Calculated properties

PBE0-D3(BJ)//ωB97X-D3(BJ) predicts that the gas-phase ligand exchange Ru(C2H5)Cp(CO)2 + SiH2I2 → RuCpI(CO)2 + SiH2ICH2CH3 (remark: not checked against measurements; DFT didn't confirm the whole path; part of the path wasn't followed, so the barrier may be higher) has an activation enthalpy ΔH‡ at 298 K relative to separated reactants (singlet pathway) of 137.6 kJ/mol.
LAK on r²SCAN geometries gives an O atom (bonded to 3 In at 2.11 to 2.26 Å) in amorphous indium gallium zinc oxide with an atomic ratio of In:Ga:Zn = 10:1:1 (defect-free quenched configuration #6) (remark: such values missed their lab check; a learned potential made the glass; the sign means little, as η is near 1) a ¹⁷O quadrupole coupling C_Q (eQV_zz/h) of -1.98 MHz.
HSE06 on r²SCAN geometries gives a Ga atom (bonded to 4 O; 2.09 Å from the defect) at an O vacancy with one H 4.0 Å away (charge +1; as H on metal; the missing O was bonded to 3 Ga; the metals nearest to the vacant site are Ga at 1.7 Å, Ga at 2.1 Å, Ga at 2.4 Å, Ga at 3.0 Å and Ga at 3.4 Å) in amorphous gallium zinc oxide with an atomic Ga:Zn ratio of 5:1 (remark: such values missed their lab check; a learned potential made the glass; includes a lasting rearrangement of the glass) a quadrupole interaction constant C_Q of the ⁷¹Ga nucleus of 17.5 MHz.
transition-state theory on RPBE//r²SCAN+rVV10 gives the ligand transfer F* + TiBr4 → Br* + TiFBr3, which hands Br to a top La atom (originally bonded to 9 F) on (0001) LaF₃ (1.33 nm² surface cell) (remark: r2SCAN+rVV10 missed its lab check on barriers; a higher saddle may lie on the way; other bonds change too; the saddle may be that of another motion) a log10 of the rate in s⁻¹ at which a free site reacts over the barrier with the gas at 1 Torr, 350 °C of -6.1.
r²SCAN predicts that an In atom (bonded to 6 O; 3.74 Å from the defect) at an O vacancy holding one H (charge -1; as H on metal; the missing O was bonded to 4 In; nearest metals In at 2.2 Å, In at 2.3 Å, In at 2.5 Å, In at 2.6 Å and Ga at 3.5 Å) in amorphous indium gallium zinc oxide with an atomic ratio of In:Ga:Zn = 3:1:1 (remark: not checked against measurements; a learned potential made the glass; it may ionize in a larger cell; metals trap two of the electrons, and in HSE06 such forms are almost never as stable as charge +1; without the cell's charged background, about 0.2 eV higher per unit of positive charge; with the core hole its sign may differ) has an In 1s XPS binding energy shift (initial-state approximation) referenced to the mean of all In sites in the defect-free film of 0.17 eV and an initial-state contribution to the In 1s binding energy shift, referenced to the same atom with no defect present of 0.12 eV.
ωB97X-D3(BJ) predicts that the transition state of the gas-phase insertion TaH3Cp2 + SiCl2 → TaH2(SiHCl2)Cp2 (singlet path) has a breaking Ta–H bond length of 1.85 angstrom, an order of the breaking tantalum-hydrogen bond from Mayer analysis of 0.44, a r_Ta–Si (forming bond) of 2.87 angstrom, a Ta–Si Mayer bond order (forming bond) of 0.59, a r_Si–H (forming bond) of 1.65 angstrom and a Si–H Mayer bond order (forming bond) of 0.48.
DD-PBE0 on HSE06 geometries predicts that a Nb_Zr-Hf_Zr pair in monoclinic zirconia (No. 14) (charge -1, spin 1, about C1 symmetry, nucleus: O with 3 Zr at 2.14 to 2.22 Å and 1 Nb at 2.27 Å, 2.27 Å from the atom with the most spin) has a Fermi contact hyperfine coupling a_iso of ¹⁷O of 1.59 MHz, a ¹⁷O dipolar hyperfine coupling T (A∥ = a_iso + 2T) of 1.02 MHz, an e²qQ/h for ¹⁷O of -1.17 MHz and a local spin population from Voronoi analysis of 0.046 electrons.
r²SCAN ΔSCF gives an O atom (neighbours Zn at 2.04 Å (which has 4 O), In at 2.15 Å (6 O), In at 2.17 Å (5 O), In at 2.42 Å (6 O); 3.99 Å from the defect) at an O vacancy holding one H (charge +1; as H on metal; the missing O was bonded to 3 In; nearest metals In at 2.1 Å, In at 2.2 Å, In at 2.5 Å, Zn at 3.1 Å and Zn at 3.1 Å) in amorphous indium zinc oxide with an atomic In:Zn ratio of 2:1 (remark: not checked against measurements; a learned potential made the glass; without the cell's charged background, about 0.2 eV higher per unit of positive charge) an O 1s core-level binding energy shift relative to the O average in the defect-free film of 0.60 eV.
r²SCAN+rVV10 gives the reaction TiCl4 → TiCl3* + Cl* (dissociative adsorption) on monolayer MoS2, with one top S in 16 missing (1.40 nm² cell) (remark: its electronic state is in doubt) a Ti-S bond length of the newly formed bond in the product of 2.47 angstrom and a Cl-Mo bond length of the newly formed bond in the product of 2.49 angstrom.
DD-r²SCAN + one-dimensional multiphonon theory with HSE06 coupling gives V_O in cubic scandium oxide (total spin moment of 0 μB in the +2 charge state and 1 μB in the +1 charge state) (remark: other routes probably dominate; depends on where the coupling is taken; such values missed their lab check badly, and real capture can be far faster) a direct NMP electron capture cross section, 300 K, charge state +2 of 9.1e-20 cm².
DD-PBE0 on HSE06 geometries predicts that Hf on Al's site next to a vacancy of Al in wurtzite AlN (P63mc) (charge 0, spin 1, about Cs symmetry, nucleus: Al with 4 N at 1.87 to 1.89 Å, 1.89 Å from the atom with the most spin, mean of 2 alike) has a ²⁷Al C_Q of 4.07 MHz and a local spin population from Voronoi analysis of 0.003 electrons.
r²SCAN+rVV10 gives the tetragonal polymorph of ZrO₂ (P42/nmc) with 12.5% of its cation sites taken by La and 6.25% by Mo (σ = 0, single SQS configuration, Zr₂₆La₄Mo₂O₆₄) (remark: the tetragonal cell is distorted, and is tetragonal only on average) an ECN of O of 3.0 and a mean bond length at O sites of 2.128 angstrom.
r²SCAN on HSE06 geometries predicts that Ca_Al in α-alumina (No. 167) (charge 0, spin 1/2, about C1 symmetry, nucleus: O with 4 Al at 1.87 to 2.15 Å and 1 O at 2.12 Å, 2.12 Å from the atom with the most spin) (remark: in a test radical the isotropic part was over 25% off the all-electron value) has a Fermi contact hyperfine coupling a_iso of ¹⁷O of -76.0 MHz and a ¹⁷O dipolar hyperfine coupling T (A∥ = a_iso + 2T) of -68.2 MHz.
HSE06 predicts that interstitial O near the interface of orthorhombic Hf0.5Zr0.5O2(100) on amorphous SiO2 (0.1 Å into the orthorhombic Hf0.5Zr0.5O2 from interface 1, bonded to 2 Hf + 1 Zr at charge +1, bonded to 1 Hf + 1 Si + 1 Zr at charge -2) (remark: one site in one model; the defect moves or rebonds away from this site) has a net spin magnetic moment in charge state 0 of 0.00 μ_B, a minimum bond length at the O atom (O–Hf bond), charge state 0 of 2.041 angstrom and a q_IAO(O), charge state 0 of -0.79 e.
PBEsol on r²SCAN+rVV10 geometries predicts that a vacuum-separated Hf₀.₅Zr₀.₅O₂ (101) slab containing 5 cation planes and constructed from the tetragonal structure (space group P42/nmc) (3.6 x 3.6 x 5.2 Å reference cell for hkl, interleaved Hf and Zr planes, top and bottom surfaces each with 4 HF adsorbed per 45 Å² cell) (remark: not checked against measurements; it may have no barrier to the lower form; sensitive to the arrangement of H; only metastable) has an absolute value of the vacuum-level discontinuity across the film of 0.21 eV.
DD-PBE0 on HSE06 geometries gives a Ti_Hf-C_O pair in m-hafnium oxide (charge +1, spin 1/2, on the O site with 3 Hf at a mean 2.08 Å, about C1 symmetry, nucleus: Hf with 6 O at 2.04 to 2.24 Å and 1 C at 2.36 Å, 2.36 Å from the atom with the most spin) (remark: hardly checked against measurements for such a metal; this charge is never the stable one; the isotropic part lacks core polarization) an A_iso(¹⁷⁷Hf) of 14.0 MHz and a ¹⁷⁷Hf dipolar HFC A_dip (A∥ = A_iso + 2A_dip) of 2.09 MHz.
r²SCAN predicts that hexagonal tantalum nitride (No. 187) (WC-type phase, under pure shear stress on (112̄0) along [0001]) (remark: not checked against measurements; approximate; only a few wavevectors were tested) has a σ_true at first loss of stability (elastic instability) of 34.1 GPa and an engineering shear strain γ at first instability of 17.2 %.
r²SCAN with semicore states gives a Zn atom (bonded to 4 O at 1.92 to 1.99 Å) in amorphous indium gallium zinc oxide with an atomic ratio of In:Ga:Zn = 1:1:4 (defect-free quenched configuration #6) (remark: such values missed their lab check; a learned potential made the glass) a zinc-67 quadrupolar coupling C_Q of 14.7 MHz.
r²SCAN predicts that a regular Si-O bond near the interface of SiO2 on the polar faces of 4H-SiC (model 4) (1.4 Å into the amorphous SiO2 from interface 1, the Si face, (0001), of 4H-SiC against SiO2, total charge 0, reaction: Si-O + H2O → Si-OH + H-O) (remark: one path at one site in one model; not checked against measurements) has a forward barrier height of 1.47 eV, a reverse activation energy of 0.64 eV and a total-energy change from initial to final state of 0.83 eV.
rev-vdW-DF2 gives the reaction Pt(CH3)(cod)* → Pt(cod)* + CH3* on Pt(111) (cod: 1,5-cyclooctadiene) a Pt-C bond length in the transition state (breaking bond) of 2.28 angstrom, a magnitude of the TS imaginary frequency with the slab atoms held fixed of 168 cm-1, a q_Bader(ads) at the TS of 0.47 e and a zero-point vibrational energy correction to the forward reaction barrier of -0.06 eV.
binary-encounter-Bethe (BEB) theory on G0W0 levels//ωB97X-D3(BJ) gives gaseous La(OH)(OEt)2 (name: diethoxo(hydroxo)lanthanum) (remark: not checked against measurements) a total electron impact ionisation cross-section at 10 eV of 0.226 Å², a total electron impact ionisation cross-section at 12 eV of 1.37 Å², a total electron impact ionisation cross-section at 15 eV of 3.91 Å², a total electron impact ionisation cross-section at 20 eV of 9.03 Å², a total electron impact ionisation cross-section at 30 eV of 16.3 Å² and a total electron impact ionisation cross-section at 50 eV of 22.7 Å².
ωB97M-V/C-PCM//B3LYP-D4 gives the wet chemical oxidation of the Cd-S bond in CdS (cluster model Cd(OH)(H₂O)₂-SH) by aqueous H₂O₂ (3 additional explicit waters, etchant concentration 1 mol L⁻¹, via a stepwise oxidation mechanism, not the lowest route located) (remark: this method missed its lab check; a structure keeps a stray imaginary mode; probably too high, as this functional overestimates saddles with a long O-O bond; the metal has fewer neighbors than in many solids, so may react far more easily than its film; the metal may hold too few waters; ωB97M-V's barriers on metals are below measured ones) an activation free energy at 25 °C (largest rise from the reactants or any earlier minimum) of 132.3 kJ/mol.
PBEsol on r²SCAN geometries gives Na_Ni in cubic nickel disilicide (No. 225) (chemical potentials bounded by the elemental phases or spontaneous vacancy formation, competing compounds not considered) (remark: not checked against measurements) a defect formation energy of dissolved Na, Ni-rich chemical potentials, bulk Na reference of 6.15 eV and a defect formation energy of dissolved Na, Si-rich chemical potentials, bulk Na reference of 4.80 eV.
HSE06 predicts that Ge on Si's site near the interface of SiO2 on Si0.75Ge0.25(110) strained to Si (1.1 Å into the amorphous SiO2 from interface 1, at a site bonded to 4 O, Fermi level at the VBM of Si0.75Ge0.25, against Ge and Si) (remark: one site in one model; not checked against measurements) has an E_f (q = 0) of 3.76 eV.
HSE06 gives an O vacancy near the interface of amorphous HfO2 on amorphous Al2O3 (1.9 Å into the amorphous HfO2 from interface 1, at a site bonded to 3 Hf, Fermi level at the VBM of amorphous HfO2, against O2 molecules) (remark: one site in one model; not checked against measurements) an E_f (q = +1) of 2.55 eV, an E_f (q = 0) of 6.49 eV, an E_f (q = -1) of 10.94 eV and an E_f (q = -2) of 15.40 eV.
transition-state theory on HSE06-D3(BJ)//r²SCAN+rVV10 with a ωB97M-V cluster correction gives the reaction O-SiH2(NEt2)* + N2H4 → O-SiH2(NHNH2)* + HNEt2 (co-reactant's ligand exchange; following O-H* + SiH2(NEt2)2 → O-SiH2(NEt2)* + HNEt2; the grafted Si is bonded to one O of the surface) on α-cristobalite SiO2(101) with 4.9 single silanols per nm² (1.63 nm² cell) (remark: r2SCAN+rVV10 missed its lab check on barriers; a higher saddle may lie on the way; the products lie above the transition state) a decadic logarithm of the rate of passage over the barrier (s⁻¹ per empty site) starting from gas at 1 Torr and 100 °C of -1.3, a decadic logarithm of the rate of passage over the barrier (s⁻¹ per empty site) starting from gas at 1 Torr and 200 °C of -1.1, a decadic logarithm of the rate of passage over the barrier (s⁻¹ per empty site) starting from gas at 1 Torr and 300 °C of -0.9, a decadic logarithm of the rate of passage over the barrier (s⁻¹ per empty site) starting from gas at 1 Torr and 400 °C of -0.8, a common logarithm of the rate coefficient in s⁻¹ for reaction from the adsorbed state at T = 100 °C of -0.1 and a common logarithm of the rate coefficient in s⁻¹ for reaction from the adsorbed state at T = 200 °C of 2.3.
LDA predicts that an antiparallel bilayer of CdI2-type ZnBr2 on ZrSe2 in AbC CbA stacking (registry given bottom first, anions in caps, strained to a shared lattice constant a) (remark: not checked against measurements; rough, as the gap is nearly or fully closed) has an E_tot − E_tot(AbC AcB stacking) of 60.35 meV per unit cell, a spacing of the atomic planes bounding the van der Waals gap of 3.628 angstrom and an electrostatic potential of the top vacuum region relative to the bottom one of 166.9 mV.
rev-vdW-DF2//r²SCAN+rVV10 predicts that the reaction N-H* + Si(OMe)4 → N-Si(OMe)3* + MeOH (first ligand exchange) on β-Si3N4(0001) with 6.0 NH2 and 6.0 NH per nm² (1.50 nm² cell) (remark: r2SCAN+rVV10 missed its lab check on barriers; a higher saddle may lie on the way) has an activation energy from the adsorbed state of 1.03 eV, an E(TS) − E(separated reactants) of 0.41 eV, a backward activation energy from the adsorbed product complex of 0.64 eV and an overall E_a (max. rise from any state to a later state, incl. desorption) of 1.03 eV.
transition-state theory on ωB97M-V//r²SCAN+rVV10 predicts that the reaction H2O(g) + H* → OH* + H2(g) (exchange with a surface group; the molecule's H atom bonds to the surface group's H atom, and the rest of the molecule stays on the surface) at a surface In atom on H-covered (0001) surface of InN (3/4 ML H, 1.30 nm² supercell) (remark: not checked against measurements) has a decadic logarithm of the rate per available site in 1/s, from the gas phase over the barrier, at 1 Torr and 550 °C of 4.8, a decadic logarithm of the rate per available site in 1/s, from the gas phase over the barrier, at 1 Torr and 700 °C of 4.5, a log10 of the rate coefficient in s⁻¹ for crossing the barrier out of the adsorbed state at 400 °C of 7.1, a log10 of the rate coefficient in s⁻¹ for crossing the barrier out of the adsorbed state at 550 °C of 8.2 and a log10 of the rate coefficient in s⁻¹ for crossing the barrier out of the adsorbed state at 700 °C of 8.9.
r²SCAN molecular dynamics predicts that the recoil ejection of Ru from the surface of pristine Ru(0001) after an uptake of 5.3 O atoms nm⁻² (Ru launched straight out along the surface normal, E_recoil = 11.19 eV, 9×Ru-Ru + 2×Ru-O bonds, 1.21 Å under the highest atom, A = 0.76 nm², T = 0 K, one run) has a maximum restoring force F_max on Ru of 5.02 eV/Å, a height gained by the ruthenium atom at the force maximum of 0.50 angstrom, an off-normal flight angle at the point of Ru escape of 33 deg, a lateral translational energy of Ru upon detachment from the surface of 0.18 eV, a kinetic energy of the substrate when Ru clears the surface of 1.72 eV and a displacement of the most displaced slab atom as the ruthenium atom clears the surface of 0.37 angstrom.
r²SCAN+rVV10 predicts that PH₃(ads) on clean Re(0001) (coverage 0.95 per nm², reacted: split into PH (on Re) and 2 × H (on Re), 2 P-H bonds opened) (remark: this method missed its lab check; other products may be lower) has an adsorption energy with surface reaction, referenced to the gas-phase molecule (exothermic negative) of -3.81 eV.
LDA predicts that BaZrO₃ (perovskite, 8 f.u. cell, 1 Nb in place of Zr, 1 N in place of O) (most favorable arrangement found, cell and ions relaxed, space group P4, referred to pseudo-cubic axes a ≤ b ≤ c) (remark: not checked against measurements; includes local shifts around the defects) has an average polar displacement of Zr along a of 0.000 angstrom, a mean polar off-centring of zirconium along the b axis of 0.000 angstrom, an average polar displacement of Zr along c of 0.022 angstrom and an ionic polarisation using formal charges of 5.3 μC cm⁻².